Compound	Space group	Theory	Mean atomic volume [Å^3/atom]
BaLaN	P4/nmm	BLYP	34